First-principles data

LAK on r²SCAN geometries predicts that an O atom (bonded to 2 In and 1 Ga; to 2 In, 1 Ga and 1 Zn without the defect; 2.68 Å from the defect) at an O vacancy (charge +2; the missing O was bonded to 2 In and 1 Zn; nearest metals In at 2.3 Å, In at 2.6 Å, Zn at 2.8 Å, Ga at 2.9 Å and Ga at 3.4 Å) in amorphous In-Ga-Zn oxide (In:Ga:Zn = 3:2:1) (remark: such values missed their lab check; a learned potential made the glass; the sign means little, as η is near 1) has a C_Q(¹⁷O) of -3.71 MHz. DD-PBE0 on HSE06 geometries predicts that Fe on Si's site in Si2N2O (Cmc21) (charge -2, spin 2, about C1 symmetry, nucleus: Fe with 1 O at 1.88 Å and 3 N at 1.98 Å, part of the defect and with the most spin) has a local spin population from Voronoi analysis of 3.650 electrons. DLPNO-CCSD(T)/CBS//B3LYP-D4 plus ωB97M-V/SMD solvation gives aqueous acid attack by H3O⁺ on cluster-modeled SiBN (Si(NH2)3-NHBH2) with hydrolytic Si-N bond rupture (3 further explicit waters, etchant at 1 mol/L, associative path) (remark: this method missed its lab check) a ΔG(separated reactants → adduct IM3) at 25 °C of -104.7 kJ mol⁻¹, a Gibbs energy of the fourth transition state relative to the separated reactants (Si-N breaks and 3 H transfers, 25 °C) of 24.8 kJ/mol and a product-complex free energy at 25 °C, referenced to the free reactants of -123.8 kJ mol⁻¹. HSE06 on r²SCAN geometries predicts that an In atom (neighbours O at 2.04, 2.12, 2.18, 2.27 and 2.27 Å; nearest metal Ga at 3.03 Å; 2.42 Å from the defect) at an O vacancy (charge +1; the missing O was bonded to 2 In and 1 Ga; nearest metals Ga at 1.8 Å, In at 2.1 Å, In at 2.4 Å, In at 2.8 Å and Ga at 3.4 Å) in amorphous phase of In-Ga-Zn-O with 2:1:1 cation stoichiometry (remark: a learned potential made the glass; this form is never the stable one in HSE06) has an atomic s spin population ρs in the PAW sphere of 0.003 electrons, a spin-up minus spin-down p occupancy of the atom's PAW sphere of 0.002 electrons and a d component of the site-projected spin magnetisation (PAW sphere) of 0.001 electrons. ωB97X-D3(BJ) predicts that gaseous SnH2Me2⁺ (doublet, cation of: dihydridodimethyltin) has a ZPVE of 2.272 eV. HSE06 on r²SCAN geometries predicts that an O atom (bonded to 1 Ga and 3 Zn; to 1 Ga and 2 Zn without the defect; 3.78 Å from the defect) at interstitial H (charge -1; as a hydroxyl; nearest metals Zn at 2.5 Å, In at 2.9 Å, Ga at 3.3 Å, Ga at 3.4 Å and Zn at 3.6 Å) in InGaZnO4 in a low-density amorphous state at 4.75 g/cm³ (remark: such values missed their lab check; a learned potential made the glass; it may ionize in a larger cell; metals trap two of the electrons, and in HSE06 such forms are almost never as stable as charge +1) has a C_Q(¹⁷O) of -3.37 MHz. CCSD(T)//ωB97X-D3(BJ) predicts that gaseous MnMe(CO) (name: carbonyl(methyl)manganese) (remark: not checked against measurements; spin-contaminated) has a vertical detachment energy of the anion of 0.74 eV. optB88-vdW//rev-vdW-DF2 predicts that atomic Rh adsorbed on Si-terminated RhSi(011) (MnP structure type, axes b < a < c) (1.58 nm² cell) (remark: not checked against measurements) has an average formation energy per adsorbed species at 0.6 per square nanometre, referred to solid rhodium of 0.65 eV. r²SCAN predicts that chlorine at an interstitial site (Cl_{i}) in hexagonal TaN (No. 189) (most stable site, Cl takes a site of N and pushes that atom out, Cl next to 5 Ta and 3 N, host N displaced off the lattice sites) has a lowest of the three local vibrational mode energies of Cl (host atoms fixed) of 43 meV, a Cl vibrational energy ħω (middle of three modes, frozen host lattice) of 47 meV and a vibrational quantum hν of Cl in a rigid host (stiffest of three modes) of 62 meV. r²SCAN + defect scattering theory predicts that off-center H on the Al site in monoclinic AlCu (No. 12) (the 2d Al site, cell with β = 125°) (remark: not checked against measurements) has an isotropic average of the dilute-limit defect resistivity per at.% of 6.53 μΩ cm per at.%, a specific residual resistivity along the a axis (dilute limit) of 8.36 μΩ cm per at.%, a residual resistivity increase per at.% of defects along [010], dilute limit of 5.23 μΩ cm per at.% and a specific residual resistivity along the c axis (dilute limit) of 5.83 μΩ cm per at.%. transition-state theory on HSE06-D3(BJ)//r²SCAN+rVV10 predicts that the reaction OH* + triazole → C2H2N3* + H2O (triazole = 1,2,4-triazole) on a-Al2O3 with a surface OH coverage of 7.2 per nm² (1.11 nm² cell, gas at 10 Pa) (remark: r2SCAN+rVV10 missed its lab check on sticking probabilities; a lower path may exist; one patch of a glass that a learned potential made; other bonds change too; the slab has a lower form) has a log10 of the reverse rate constant in s⁻¹ at 250 °C of 11.6 and a log10 of the reactive sticking probability at 250 °C of -2.1. ωB97M-V//ωB97X-D3(BJ) predicts that the gas-phase dissociation Ir(C5Me5)(C2H4)2 → Ir(C2H4)2 + C5Me5 (remark: not checked against measurements) has a bond strength (BDE, 0 K) of 3.89 eV. HSE06+D3(BJ)//r²SCAN+rVV10 predicts that Nb_4 cluster on 1L-MoS2 (lowest form found, unreacted with the surface) (remark: the same calculation in r2SCAN+rVV10 missed its lab check; rests on an intact structure that is metastable against reacting with the surface) has an energy gain per atom on clustering of isolated adatoms (positive if clustering is favorable) of 1.61 eV, an Eb/n relative to isolated gas-phase atoms (positive = bound) of 4.47 eV and an E_frag (2 + 2 atoms, fragments adsorbed) of 2.94 eV. r²SCAN predicts that O at the Ru(0001)/Ta-terminated WC-type TaN(0001) coincidence interface (one solute atom per 1.01 nm², matched at 16:13 surface cells, rotated by 13.9°, TaN strained by 2.2% and 2.2%) (remark: not checked against measurements; an idealized interface, with no sites tried inside the TaN; the host has moments that may be an artifact; the conductor would break within itself first) has a bulk-to-free-surface segregation energy of an interstitial solute, bulk Ru to TaN fracture surface (negative ⇒ segregation favoured) of -6.94 eV. r²SCAN-D4//ωB97X-D3(BJ) predicts that gaseous TiF4(NCMe) (name: (acetonitrile)tetrafluorotitanium) (remark: not checked against measurements) has a vertical ionisation energy (VIE) of 12.11 eV, a first adiabatic ionization energy (cation relaxes to a rearranged structure) of 10.64 eV, a vertical EA of 0.37 eV, an AEA (anion consists of loosely bound fragments) of 1.15 eV and a negative-ion vertical detachment energy (ion made up of loosely held fragments) of 2.56 eV. B2GP-PLYP-D3(BJ)//ωB97X-D3(BJ) gives the gas-phase dissociation ZrCpH3 → ZrH3 + Cp (remark: not checked against measurements) a bond strength (BDE, 0 K) of 4.86 eV. TASK on r²SCAN geometries gives Si (Fd-3m) with C on 0.781% of the Si sites (3.9×10²⁰ cm⁻³) (periodic array of neutral dopants, at the undoped r2SCAN lattice, no spin-orbit coupling) (remark: not checked against measurements) a conduction band velocity renormalization v/v_undoped at the nominal Fermi level for one electron per dopant (corrected for Brillouin-zone folding) of 0.97, a Bloch spectral weight of the unfolded CB where EF would lie if each dopant donated one electron of 91 %, a contribution of carbon orbitals to the conduction band at the hypothetical Fermi surface for one electron per dopant of 1.8 % and a host CB weight on the substitution site before doping (at EF for one electron per dopant) of 0.8 %. harmonic transition-state theory on rev-vdW-DF2 gives AlH(CH3)F(a) → AlH(CH3)(a) + F(a) on IrAl(110)-Al/Ir (remark: this method missed its lab check on barriers; a bond is so stretched that an adsorbate may be little more than its pieces; the saddle has no imaginary mode on a rigid slab) a log10 of the forward rate constant in s⁻¹ at 200 °C of 1.7, a log10 of the forward rate constant in s⁻¹ at 300 °C of 3.7, a log10 of the forward rate constant in s⁻¹ at 400 °C of 5.1 and a log10 of the reverse reaction rate per site in s⁻¹ at unit coverages and 300 °C of 11.0. ωB97X-D3(BJ) gives the gas-phase formation of MoClF5 and SiCl3F from MoF6 and SiCl4 via ligand exchange a reacting Mo-F bond length in reactant 1 of 1.82 Å, a BO_Mayer(Mo–F) of the reacting bond in reactant 1 of 0.97, a Hirshfeld stockholder charge of the first reactant's molybdenum atom of 1.15 e, a reacting Si-Cl bond distance in reactant 2 of 2.02 Å, a Mayer bond index for the Si-Cl bond that reacts in the second reactant of 1.25 and a Hirshfeld charge on Si in the second reactant of 0.34 e. r²SCAN+rVV10 gives one nickel atom on an unsupported 1H-WS2 monolayer with a pair of sulfur vacancies stacked directly above one another in the two faces (where it lands) (remark: this method missed its lab check) a perpendicular distance from the mid-plane of the sheet of 1.80 Å. rev-vdW-DF2 on r²SCAN+rVV10 geometries gives the reaction Si-O + H2 → Si-H + H-O of one molecule with one Si-O bond in P2O5-SiO2 glass with an atomic ratio Si:P of 8:1 (model composition Si32P4O74) (at one 1.63 Å bond picked for a low transition state, with the attacked Si bonded to 4 O, and the leaving O to 2 Si at an angle of 132° to the bond) (remark: barely checked against measurements; the glass is a bond-switching model; probably about 0.2 eV too low, to judge by coupled cluster on molecules) a transition-state energy relative to the gas-phase molecule and pristine glass of 2.08 eV and a ΔE‡ relative to the molecule's lowest minimum beside the bond of 2.21 eV. detailed balance with unit sticking on optB88-vdW//rev-vdW-DF2 predicts that CpH adsorbed on Si-terminated PtSi(011) (axes b < a < c) (remark: the same calculation in rev-vdW-DF2 missed its lab check on binding energies) has a log10 of the desorption rate constant in s⁻¹ at 200 °C of -4.0, a log10 of the desorption rate constant in s⁻¹ at 300 °C of -0.1 and a log10 of the desorption rate constant in s⁻¹ at 400 °C of 2.5. r²SCAN-D4//ωB97X-D3(BJ) predicts that the gas-phase dissociative electron attachment e⁻ + SbCl2(NMe2) → SbCl2⁻ + NMe2 (remark: not checked against measurements; a ground state's spin is unsure) has a reaction threshold energy from thermochemistry at 0 K of 0.44 eV. PBEsol gives Fe_4 cluster on 1L-WSe2 (unreacted with the surface) (remark: the same calculation in r2SCAN+rVV10 missed its lab check; the flat form isn't level) an energy of the heaped or upright form less the flat-lying form of -0.72 eV. HSE06-D3//r²SCAN+rVV10 predicts that RuCp2 adsorbed on α-cristobalite SiO2(101) with 4.9 F per nm² (coverage 0.61 per nm², intact) (remark: not checked against measurements) has an adsorption energy, negative when adsorption is favourable of -0.49 eV. PBE0-D3(BJ)//ωB97X-D3(BJ) gives the formation of the Si(NiPr2)⁺/H⁻ ion pair in electron collisions with free SiH(NiPr2) molecules (remark: not checked against measurements) a reaction threshold energy from thermochemistry at 0 K of 8.35 eV. HSE06 predicts that a carbon-for-arsenic substitution (C_{As}) in cubic BAs (charge -1) (remark: from a small supercell, whose images affect the defect strongly) has a radial distance R of the 4 nearest B atoms from C of 1.72 Å and a longitudinal force constant ΦL(C–B) for the 4 B atoms nearest to C of 5.8 eV/Å². ωB97M-V/SMD//B3LYP-D4 predicts that the aqueous cleavage of the Si-C bond of Si(CH2SiH3)(OH)2-CH2SiH3 (a cluster model of SiC or SiCO) by OH⁻ (3 further explicit waters, etchant at 1 mol/L, associative path) (remark: this method missed its lab check) has an E_elec(RC) rel. to isolated reactants of -78.3 kJ mol⁻¹, an Eel(TS1, Si-O formation) − Eel(separated reactants) of -21.2 kJ mol⁻¹, an adduct-intermediate electronic energy measured from the reactants at infinite separation of -38.4 kJ mol⁻¹, a relative electronic energy of transition state 2 (Si-C scission and H transfer, separated reactants as zero) of 28.6 kJ mol⁻¹ and a relative electronic energy of the product complex (separated reactants set to zero) of -153.7 kJ mol⁻¹. scalar-relativistic MP2 predicts that an isolated F⁰–Ar⁰ atom pair (lowest electronic state found, classical scattering by the repulsive part of the potential, by centre-of-mass energy) (remark: not checked against measurements) has a diffusion cross-section Q⁽¹⁾ at E = 100 eV of 2.16 Å², a diffusion cross-section Q⁽¹⁾ at E = 300 eV of 1.26 Å², a diffusion cross-section Q⁽¹⁾ at E = 1000 eV of 0.576 Å² and a diffusion cross-section Q⁽¹⁾ at E = 3000 eV of 0.228 Å². PBE0-D3(BJ)//ωB97X-D3(BJ) gives gaseous AlCl(PH3) (name: chloro(phosphine)aluminium) (remark: not checked against measurements) a vertical ionisation energy (VIE) of 8.25 eV, an AIE of 7.43 eV, an adiabatic electron affinity of 0.40 eV and a vertical detachment energy of the anion of 0.69 eV. PBEsol gives TiO2 (rutile, 12 f.u.) with Sc-for-Ti substitution (×3) and interstitial Sc (×1) (lowest arrangement found, stress-free, space group P1) (remark: not checked against measurements; the rutile cell can't hold a distortion that may lower it) a lowest optical phonon frequency ω(Γ) for the 37-atom cell with no LO-TO correction of 72 1/cm and a highest optical phonon frequency at q = 0 (37-atom cell, no non-analytical correction) of 837 1/cm. r²SCAN+rVV10 gives a free-standing (011) slab of polar orthorhombic (Pca21) HfO2 with 8 cation layers (polar axis c, with 1 × (O added as a peroxide) on each face per 37 Å² cell) (remark: not checked against measurements; includes the effect of the field from its faces' net charge; it may have no barrier to the lower form; rough, as the bare film leaves this phase; only metastable) a ΔE_rxn for bare film + O2 → surface peroxide, per O added (negative if exothermic) of 0.826 eV.